Relaxed structures from a DFT study of one H atom on free-standing monolayer h-BN with a six-atom hole (one ring)

They can include metastable forms, forms that only their symmetry keeps from distorting, and reference structures, such as a clean host or a free molecule. Many lattices were held, and may come from another functional. Learned potentials proposed many of the starting structures, and made any amorphous part.

A sheet (33 B, 1 H and 33 N atoms, net moment 1 μB), relaxed in r2SCAN+rVV10:
67
Lattice="14.9898 0 0 -7.4949 12.9816 0 0 0 14" pbc="T T F"
N 3.754 0.701 7.005
N 6.249 0.719 7.009
N 8.736 0.719 7.001
N 11.231 0.701 6.99
B 7.493 1.446 7.007
B 5.032 1.45 7.009
B 9.954 1.45 6.997
B 2.793 1.629 7.006
B 12.192 1.629 6.997
N -0.002 2.839 7.005
N 2.482 2.921 7.011
N 4.997 2.89 7.011
N 7.493 2.887 7.007
N 9.989 2.89 7.003
N 12.504 2.921 7.005
B -1.154 3.598 7.008
B 1.149 3.598 7.01
B 3.767 3.648 7.012
B 6.251 3.618 7.01
B 8.735 3.618 7.006
B 11.219 3.648 7.007
N 6.244 5.05 7.009
N 8.742 5.05 7.007
N -1.245 5.056 7.016
N 1.241 5.056 7.014
N 3.747 5.063 7.013
N 11.239 5.063 7.012
B -2.484 5.777 7.015
B -0.002 5.781 7.017
B 2.48 5.777 7.013
B 4.999 5.785 7.009
B 7.493 5.776 7.004
B 9.987 5.785 7.007
N -2.499 7.215 7.017
N -0.002 7.221 7.02
N 2.494 7.214 7.014
N 4.997 7.214 7.003
N 7.493 7.207 6.994
N 9.989 7.214 7.001
B -3.75 7.938 7.007
B -1.25 7.937 7.019
B 1.245 7.937 7.017
B 3.746 7.938 7.006
B 6.248 7.937 6.993
B 8.738 7.937 6.99
N -3.751 9.373 7.004
N -1.251 9.376 7.019
N 1.246 9.376 7.015
N 3.746 9.372 7
N 6.256 9.368 6.984
N 8.73 9.369 6.98
B -5.021 10.114 6.993
B -2.505 10.089 7.012
B -0.002 10.09 7.016
B 2.501 10.089 7.004
B 5.016 10.114 6.99
B 7.493 10.094 6.98
H 7.496 11.297 6.98
N -4.969 11.512 6.999
N -2.494 11.534 7.01
N -0.002 11.538 7.011
N 2.489 11.534 6.997
N 4.965 11.512 6.99
B -3.784 12.203 7.003
B -1.253 12.245 7.011
B 1.249 12.245 7.003
B 3.78 12.203 6.99

A sheet (33 B, 1 H and 33 N atoms, net moment 1 μB), relaxed in r2SCAN+rVV10:
67
Lattice="14.9898 0 0 -7.4949 12.9816 0 0 0 14" pbc="T T F"
N 3.775 0.692 6.97
N 6.261 0.713 6.976
N 8.748 0.713 6.992
N 11.249 0.693 7.008
B 5.035 1.438 6.981
B 7.496 1.44 6.991
B 9.956 1.451 7.005
B 2.79 1.592 6.991
B 12.186 1.649 7.021
N -0.016 2.827 7.03
N 2.477 2.894 7.013
N 5 2.881 7.001
N 7.496 2.882 7.005
N 9.99 2.888 7.015
N 12.498 2.934 7.032
B -1.153 3.605 7.032
B 1.148 3.575 7.026
B 3.76 3.624 7.014
B 6.249 3.609 7.01
B 8.733 3.618 7.015
B 11.213 3.659 7.025
N 1.24 5.038 7.03
N 3.743 5.044 7.027
N 6.245 5.043 7.023
N 8.742 5.05 7.022
N -1.247 5.058 7.03
N 11.236 5.069 7.025
B -2.485 5.785 7.023
B 0.001 5.773 7.027
B 2.478 5.757 7.028
B 4.994 5.765 7.027
B 7.492 5.774 7.023
B 9.985 5.794 7.02
N -2.499 7.219 7.01
N 0.001 7.214 7.018
N 2.494 7.199 7.024
N 4.992 7.198 7.027
N 7.493 7.207 7.022
N 9.989 7.22 7.011
B -1.247 7.935 7.006
B 1.247 7.925 7.015
B 3.741 7.915 7.022
B 6.244 7.917 7.021
B 8.742 7.948 7.01
B -3.75 7.956 7.002
N -3.752 9.383 6.986
N -1.243 9.372 6.989
N 1.252 9.368 7.002
N 3.744 9.357 7.013
N 6.244 9.358 7.013
N 8.736 9.381 6.997
B -2.504 10.09 6.98
B 0 10.084 6.989
B 2.499 10.076 7.003
B 4.999 10.069 7.011
B 7.498 10.055 7.002
B -5.008 10.18 6.983
N -2.488 11.53 6.969
N 0.009 11.532 6.98
N 2.505 11.528 6.996
N 4.977 11.499 7.007
N -5.032 11.571 6.97
H 5.89 11.947 7.008
B -3.807 12.175 6.968
B -1.254 12.238 6.973
B 1.251 12.241 6.988
B 3.766 12.206 7.003
